O12Pb3SrTi4 (space group Amm2), Al incorporated on the Pb sublattice (Al_Pb) (site 1 of 3), 1/6 substitution by r²SCAN+rVV10 (remark: doubtful: it relaxed to a cell whose proportions differ from the given one's by over 8%) => total magnetic moment per cell 0.778 μ_B, largest on-site spin moment 0.149 μ_B
Cu3Hf5 (space group P4/mmm), neutral Hf vacancy (V_Hf) (site 3 of 3), supercell of 32 atoms by r²SCAN+SOC => density of electronic states g(E) within roughly 0.4 eV on either side of the Fermi level 0.888 states/eV per atom